{"formula": "zero-bias junction of FE Hf0.5Zr0.5O2(001) (Pca2_1) with Ti-terminated TiN(111) on both sides", "case": "8 cation planes thick, ordered alloy, rock-salt TiN strained to fit the film, single domain, polarization counted from cubic fluorite, with Ge in place of all the outermost cations at its top interface, polarized toward the top interface, at the interface that the polarization points toward", "xc": "r²SCAN+rVV10", "remark": "not checked against measurements; an interface reacted; the film reconstructed here", "2D density of O(film)···Ti(electrode) close contacts [per nm²]": 22.7, "min. contact length (film O to electrode Ti) [Å]": 1.94, "mean separation of film O and electrode Ti atoms in contact across the interface [Å]": 1.99, "2D density of Ge(film)···Ti(electrode) close contacts [per nm²]": 11.4, "min. contact length (film Ge to electrode Ti) [Å]": 2.49, "mean separation of film Ge and electrode Ti atoms in contact across the interface [Å]": 2.82}